Simulation summary

Within r2SCAN shifted to the HSE06 gap, Ba7Cl2F12 (space group P-6) is found to have a long-wavelength limit of the optical refractive index n∞ of 1.61, a clamped-ion dielectric permittivity ε(∞) of 2.58, a n(589 nm) of 1.62, a Δn(λ → ∞) of 0.002, a double refraction for 589 nm light of 0.002 and a νd of 72.
Within r2SCAN+rVV10 shifted to the HSE06 gap, Ag2SnCl6 (space group R-3, #148) is found to have a long-wavelength limit of the optical refractive index n∞ of 1.93, a clamped-ion dielectric permittivity ε(∞) of 3.71, a n(589 nm) of 1.97, a Δn(λ → ∞) of 0.053, a double refraction for 589 nm light of 0.060 and a νd of 26.
Within r2SCAN shifted to the HSE06 gap, Ta2Ru3Si2 (space group R3m) is found to have a long-wavelength limit of the optical refractive index n∞ of 4.45, a clamped-ion dielectric permittivity ε(∞) of 19.8, a n(589 nm) of 5.84, a Δn(λ → ∞) of 0.099, a double refraction for 589 nm light of 0.252 and an energy at which direct absorption first reaches 1 per micrometre of 1.69 eV.
Ag6HgF8 (space group R-3, #148) was studied in r2SCAN shifted to the HSE06 gap, where its long-wavelength limit of the optical refractive index n∞ equals 1.96, its clamped-ion dielectric permittivity ε(∞) equals 3.85, its n(589 nm) equals 2.12, its Δn(λ → ∞) equals 0.011, its double refraction for 589 nm light equals 0.083 and its energy at which direct absorption first reaches 1 per micrometre equals 1.68 eV.
Within r2SCAN+rVV10 shifted to the HSE06 gap, KYTe2 (space group R-3m, #166) is found to have a long-wavelength limit of the optical refractive index n∞ of 2.45, a clamped-ion dielectric permittivity ε(∞) of 6.02, a n(589 nm) of 2.71, a Δn(λ → ∞) of 0.153, a double refraction for 589 nm light of 0.261 and an energy at which direct absorption first reaches 1 per micrometre of 3.02 eV.
Within r2SCAN+rVV10 shifted to the HSE06 gap, Rb3NaS2 (space group Ibam) is found to have a long-wavelength limit of the optical refractive index n∞ of 1.84, a clamped-ion dielectric permittivity ε(∞) of 3.37, a n(589 nm) of 1.91, a Δn(λ → ∞) of 0.028, a double refraction for 589 nm light of 0.039 and a νd of 14.
RbNpSn2Br8 (space group P2/m) was studied in r2SCAN+rVV10 shifted to the HSE06 gap, where its long-wavelength limit of the optical refractive index n∞ equals 2.00, its clamped-ion dielectric permittivity ε(∞) equals 4.00, its n(589 nm) equals 2.09, its Δn(λ → ∞) equals 0.072, its double refraction for 589 nm light equals 0.094 and its νd equals 13.
CaPdAs (space group Pnma, #62) was studied in r2SCAN shifted to the HSE06 gap, where its long-wavelength limit of the optical refractive index n∞ equals 5.10, its clamped-ion dielectric permittivity ε(∞) equals 26.0, its n(589 nm) equals 4.15, its Δn(λ → ∞) equals 2.893, its double refraction for 589 nm light equals 0.883 and its energy at which direct absorption first reaches 1 per micrometre equals 0.69 eV.
ErLu2N3 (space group P-3m1, #164) was studied in r2SCAN shifted to the HSE06 gap, where its long-wavelength limit of the optical refractive index n∞ equals 3.00, its clamped-ion dielectric permittivity ε(∞) equals 9.00, its n(589 nm) equals 3.17, its Δn(λ → ∞) equals 0.002, its double refraction for 589 nm light equals 0.000 and its energy at which direct absorption first reaches 1 per micrometre equals 1.54 eV.
Within r2SCAN+rVV10 shifted to the HSE06 gap, Tl2SnBr6 (space group I4/m, #87) is found to have a long-wavelength limit of the optical refractive index n∞ of 2.15, a clamped-ion dielectric permittivity ε(∞) of 4.61, a n(589 nm) of 2.26, a Δn(λ → ∞) of 0.004, a double refraction for 589 nm light of 0.019 and an energy at which direct absorption first reaches 1 per micrometre of 2.58 eV.
Ca2EuSbO6 (space group Pc) was studied in r2SCAN shifted to the HSE06 gap, where its long-wavelength limit of the optical refractive index n∞ equals 1.86, its clamped-ion dielectric permittivity ε(∞) equals 3.48, its n(589 nm) equals 1.91, its Δn(λ → ∞) equals 0.039, its double refraction for 589 nm light equals 0.050 and its νd equals 21.
Within r2SCAN+U shifted to the HSE06 gap, AgNiAuF6 (space group P-31c) is found to have a long-wavelength limit of the optical refractive index n∞ of 2.24, a clamped-ion dielectric permittivity ε(∞) of 5.02, a n(589 nm) of 0.59, a Δn(λ → ∞) of 0.015, a double refraction for 589 nm light of 0.702 and an energy at which direct absorption first reaches 1 per micrometre of 1.61 eV.
C36H36N2Si2 (space group P-1, #2) was studied in r2SCAN+rVV10 shifted to the HSE06 gap, where its long-wavelength limit of the optical refractive index n∞ equals 1.88, its clamped-ion dielectric permittivity ε(∞) equals 3.55, its n(589 nm) equals 2.11, its Δn(λ → ∞) equals 0.439, its double refraction for 589 nm light equals 0.798 and its energy at which direct absorption first reaches 1 per micrometre equals 2.25 eV.
Within r2SCAN shifted to the HSE06 gap, RbK2HoV2O8 (space group P-3m1, #164) is found to have a long-wavelength limit of the optical refractive index n∞ of 1.82, a clamped-ion dielectric permittivity ε(∞) of 3.33, a n(589 nm) of 1.86, a Δn(λ → ∞) of 0.065, a double refraction for 589 nm light of 0.069 and a νd of 30.
OsOF3 (space group P212121, #19) was studied in r2SCAN shifted to the HSE06 gap, where its long-wavelength limit of the optical refractive index n∞ equals 2.69, its clamped-ion dielectric permittivity ε(∞) equals 7.23, its n(589 nm) equals 3.46, its Δn(λ → ∞) equals 1.027, its double refraction for 589 nm light equals 2.069 and its energy at which direct absorption first reaches 1 per micrometre equals 2.20 eV.
GeTe2 (germanium ditelluride) (space group I-42d, #122) was studied in r2SCAN shifted to the HSE06 gap + spin-orbit coupling, where its long-wavelength limit of the optical refractive index n∞ equals 3.29, its clamped-ion dielectric permittivity ε(∞) equals 10.8, its n(589 nm) equals 3.73, its Δn(λ → ∞) equals 0.023, its double refraction for 589 nm light equals 0.348 and its energy at which direct absorption first reaches 1 per micrometre equals 1.53 eV.
Bi3ScO6 (space group P21/c, #14) was studied in r2SCAN shifted to the HSE06 gap, where its long-wavelength limit of the optical refractive index n∞ equals 2.44, its clamped-ion dielectric permittivity ε(∞) equals 5.93, its n(589 nm) equals 2.55, its Δn(λ → ∞) equals 0.040, its double refraction for 589 nm light equals 0.042 and its νd equals 17.
Within r2SCAN+rVV10 shifted to the HSE06 gap, Na3YBi2Se6 (space group C2/m, #12) is found to have a long-wavelength limit of the optical refractive index n∞ of 2.86, a clamped-ion dielectric permittivity ε(∞) of 8.19, a n(589 nm) of 3.24, a Δn(λ → ∞) of 0.234, a double refraction for 589 nm light of 0.372 and an energy at which direct absorption first reaches 1 per micrometre of 2.88 eV.
Within r2SCAN+rVV10 shifted to the HSE06 gap, KAgCdSe2 (space group Cmme, #67) is found to have a long-wavelength limit of the optical refractive index n∞ of 2.37, a clamped-ion dielectric permittivity ε(∞) of 5.63, a n(589 nm) of 2.55, a Δn(λ → ∞) of 0.134, a double refraction for 589 nm light of 0.213 and an energy at which direct absorption first reaches 1 per micrometre of 2.85 eV.
Within r2SCAN+rVV10 shifted to the HSE06 gap, HgAs2S4 (space group C2/m) is found to have a long-wavelength limit of the optical refractive index n∞ of 3.27, a clamped-ion dielectric permittivity ε(∞) of 10.7, a n(589 nm) of 3.85, a Δn(λ → ∞) of 0.544, a double refraction for 589 nm light of 0.914 and an energy at which direct absorption first reaches 1 per micrometre of 2.36 eV.
C3H4CuN3S (space group P21/c) was studied in r2SCAN+rVV10 shifted to the HSE06 gap, where its long-wavelength limit of the optical refractive index n∞ equals 1.98, its clamped-ion dielectric permittivity ε(∞) equals 3.93, its n(589 nm) equals 2.05, its Δn(λ → ∞) equals 0.226, its double refraction for 589 nm light equals 0.249 and its νd equals 19.
Li3Cr3GeO8 (space group R-3m, #166) was studied in r2SCAN+U shifted to the HSE06 gap, where its long-wavelength limit of the optical refractive index n∞ equals 1.95, its clamped-ion dielectric permittivity ε(∞) equals 3.81, its n(589 nm) equals 1.99, its Δn(λ → ∞) equals 0.164, its double refraction for 589 nm light equals 0.178 and its νd equals 39.
RbAtBr2 (space group R-3m, #166) was studied in r2SCAN shifted to the HSE06 gap + spin-orbit coupling, where its long-wavelength limit of the optical refractive index n∞ equals 1.73, its clamped-ion dielectric permittivity ε(∞) equals 3.00, its n(589 nm) equals 1.81, its Δn(λ → ∞) equals 0.529, its double refraction for 589 nm light equals 0.649 and its energy at which direct absorption first reaches 1 per micrometre equals 2.81 eV.
Within r2SCAN shifted to the HSE06 gap, CaAcSnN3 (space group Pmmn, #59) is found to have a long-wavelength limit of the optical refractive index n∞ of 2.54, a clamped-ion dielectric permittivity ε(∞) of 6.43, a n(589 nm) of 2.79, a Δn(λ → ∞) of 0.126, a double refraction for 589 nm light of 0.524 and an energy at which direct absorption first reaches 1 per micrometre of 1.67 eV.
Within r2SCAN shifted to the HSE06 gap, Ag4RhF7 (space group F-43m) is found to have a long-wavelength limit of the optical refractive index n∞ of 1.74, a clamped-ion dielectric permittivity ε(∞) of 3.04, a n(589 nm) of 1.83, an energy at which direct absorption first reaches 1 per micrometre of 2.60 eV, a computed E_onset − Eg of 0.29 eV and an energy at which direct absorption first reaches 10 per micrometre of 3.31 eV.
Within r2SCAN shifted to the HSE06 gap, Ba3Sc2H2O5 (space group I4/mmm, #139) is found to have a long-wavelength limit of the optical refractive index n∞ of 1.97, a clamped-ion dielectric permittivity ε(∞) of 3.87, a n(589 nm) of 2.01, a Δn(λ → ∞) of 0.000, a double refraction for 589 nm light of 0.000 and a νd of 30.
Within r2SCAN+rVV10 shifted to the HSE06 gap, Tl4Pu3TiS8 (space group R-3m) is found to have a long-wavelength limit of the optical refractive index n∞ of 2.77, a clamped-ion dielectric permittivity ε(∞) of 7.67, a n(589 nm) of 3.77, a Δn(λ → ∞) of 0.165, a double refraction for 589 nm light of 0.979 and an energy at which direct absorption first reaches 1 per micrometre of 1.95 eV.
TlCdFeCl5 (space group C2/c, #15) was studied in r2SCAN+U+rVV10 shifted to the HSE06 gap, where its long-wavelength limit of the optical refractive index n∞ equals 1.86, its clamped-ion dielectric permittivity ε(∞) equals 3.47, its n(589 nm) equals 1.91, its Δn(λ → ∞) equals 0.031, its double refraction for 589 nm light equals 0.034 and its νd equals 28.
Within r2SCAN+U+rVV10 shifted to the HSE06 gap, RbBiCoCl6 (space group C2, #5) is found to have a long-wavelength limit of the optical refractive index n∞ of 1.81, a clamped-ion dielectric permittivity ε(∞) of 3.28, a n(589 nm) of 1.86, a Δn(λ → ∞) of 0.054, a double refraction for 589 nm light of 0.062 and a νd of 25.
Within r2SCAN shifted to the HSE06 gap, Cs2NaAg3F12 (space group R-3, #148) is found to have a long-wavelength limit of the optical refractive index n∞ of 1.64, a clamped-ion dielectric permittivity ε(∞) of 2.70, a n(589 nm) of 1.68, a Δn(λ → ∞) of 0.118, a double refraction for 589 nm light of 0.131 and a νd of 23.
SrB4O7 (strontium tetraborate) (space group Pmn21, #31) was studied in r2SCAN shifted to the HSE06 gap, where its long-wavelength limit of the optical refractive index n∞ equals 1.70, its clamped-ion dielectric permittivity ε(∞) equals 2.91, its n(589 nm) equals 1.71, its Δn(λ → ∞) equals 0.003, its double refraction for 589 nm light equals 0.003 and its νd equals 100. In the lab, SrB4O7 (Pmn21) shows a refractive index of 1.7353 (at 589 nm, middle principal value).
NaNd(SO4)2 (space group P-1, #2) was studied in r2SCAN shifted to the HSE06 gap, where its long-wavelength limit of the optical refractive index n∞ equals 1.65, its clamped-ion dielectric permittivity ε(∞) equals 2.72, its n(589 nm) equals 1.66, its Δn(λ → ∞) equals 0.042, its double refraction for 589 nm light equals 0.044 and its νd equals 73.